Task: estimate the r2SCAN meta-GGA result for the (110) surface of Li2RhGa (space group F-43m).
Answer: γ_surf 1.08 J m⁻²

Task: estimate the r2SCAN meta-GGA result for BaSn2O3 (space group No. 15).
Answer: crystal density 5.59 g/cc, energy above the convex hull of competing phases 83 meV atom⁻¹ and E_coh 4.82 eV per atom

Q: What does DFT (PBEsol) give for ZrGe2 (space group No. 63)?
A: The incompressibility is 121 GPa.

Q: What does r2SCANh give for LaIn7Al24P32 (space group No. 215)?
A: The magnetization M is 0.00 μB per atom.